Q: What does r²SCAN+rVV10 give for the band of the Si-C stretch of CH3 bonded to Si (mixed with the rock of CH3 bonded to Si; 2 modes per cell) at the reacting site after the step O-H* + O-SiMe2(NMe2)* → (O)2SiMe2* + HNMe2 (earlier: SiMe2(NMe2)2 binds at O-H and loses NMe2 as HNMe2) on amorphous InGaZnO4 with 6.9 OH per nm² (1.2 nm² cell) (remark: such values missed their lab check in r2SCAN+rVV10; one small patch, and a learned potential made the glass; the product may have lower forms)?
A: The ν̃_harm of the band's lowest-wavenumber component is 661 cm^-1 and the harmonic vibrational frequency of the band's highest mode is 688 cm^-1.

Task: estimate the r²SCAN+rVV10 result for the band of the bend of SiH bonded to three Si (6 modes per cell) beside the reacting site before the step SiHCl3(g) → SiHCl2* + Cl* (at two bonded surface atoms (bare Si and bare Si)) on otherwise H-terminated Si(110) (lateral cell size 1.3 nm²).
Answer: ν̃_harm of the band's lowest-wavenumber component 612 cm^-1 and harmonic vibrational frequency of the band's highest mode 641 cm^-1

Task: estimate the r²SCAN+rVV10 result for the band of the antisymmetric Sn-N stretch of N bonded to two C and Sn (mixed with the skeletal bend at N bonded to two C and Sn; 2 modes per cell) at the reacting site after the step O-SiMe3* + Sn(NMe2)4 → O-Sn(NMe2)3* + SiMe3(NMe2) (earlier: SiMe3(NMe2) binds at O-H and loses NMe2 as HNMe2) on OH-terminated α-cristobalite SiO2(101) with 4.9 single Si-OH groups per nm² (lateral cell size 1.6 nm²) (remark: such values missed their lab check in r2SCAN+rVV10; the product may have lower forms).
Answer: ν̃_harm of the band's lowest-wavenumber component 524 cm^-1, harmonic vibrational frequency of the band's highest mode 534 cm^-1, harmonic infrared absorption frequency for surface-normal polarisation 533 cm^-1 and harmonic vibrational frequency (E ∥ surface) 528 cm^-1

Task: estimate the r²SCAN+rVV10 result for the band of the antisymmetric deformation of CH3 bonded to Si (mixed with the umbrella of CH3 bonded to N; 5 modes per cell) at the reacting site after the step SiMe3(NMe2) → SiMe3* + NMe2* on bare (0001) surface of β-Si3N4 (lateral cell size 1.5 nm²) (remark: such values missed their lab check in r2SCAN+rVV10; the product may have lower forms).
Answer: ν̃_harm of the band's lowest-wavenumber component 1407 cm^-1, harmonic vibrational frequency of the band's highest mode 1447 cm^-1, harmonic infrared absorption frequency for surface-normal polarisation 1427 cm^-1 and harmonic vibrational frequency (E ∥ surface) 1410 cm^-1

Task: estimate the r²SCAN+rVV10 result for the band of the antisymmetric deformation of CH3 bonded to N (the higher in wavenumber of 2 such; 2 modes per cell) at the reacting site after the step SiMe3(NMe2) → SiMe3* + NMe2* on uncovered (110) face of molybdenum (lateral cell size 1.1 nm²) (remark: such values missed their lab check in r2SCAN+rVV10; the product may have lower forms).
Answer: ν̃_harm of the band's lowest-wavenumber component 1466 cm^-1 and harmonic vibrational frequency of the band's highest mode 1480 cm^-1

Q: What does r²SCAN+rVV10 give for the band of the C-C stretch of CH bonded to two C and Ru (mixed with the bend of CH bonded to two C and Ru; the 2nd highest in wavenumber of 4 such; 5 modes per cell) at the reacting site after the step Ru(EtCp)2 → C14H17Ru* + H* (Ru(EtCp)2 dissociates at a C-H bond of an ethyl's CH3) on Ir(111), with a quarter layer of O in fcc hollows (2×2) (1.0 nm² cell) (remark: such values missed their lab check in r2SCAN+rVV10; the product may have lower forms)?
A: The ν̃_harm of the band's lowest-wavenumber component is 1365 cm^-1 and the harmonic vibrational frequency of the band's highest mode is 1412 cm^-1.

Q: What does r²SCAN+rVV10 give for the band of the rock of NH2 bonded to Al (the lower in wavenumber of 2 such; 2 modes per cell) at the reacting site after the step N-H* + HfCl4 → N-HfCl3* + HCl on AlN(10-10) with 1 ML NH2 atop surface Al and 1 ML H atop surface N (one per site) (lateral cell size 0.9 nm²) (remark: noisy force constants; the product may have lower forms; less sure, as it couples to atoms that were held)?
A: The ν̃_harm of the band's lowest-wavenumber component is 681 cm^-1 and the harmonic vibrational frequency of the band's highest mode is 692 cm^-1.

Q: What does r²SCAN+rVV10 give for the band of the umbrella of CH3 bonded to Ga (2 modes per cell) at the reacting site after the step GaMe3 → GaMe2* + Me* on bare Ru(0001) (1.0 nm² cell) (remark: such values missed their lab check in r2SCAN+rVV10; the product may have lower forms)?
A: The ν̃_harm of the band's lowest-wavenumber component is 1162 cm^-1 and the harmonic vibrational frequency of the band's highest mode is 1172 cm^-1.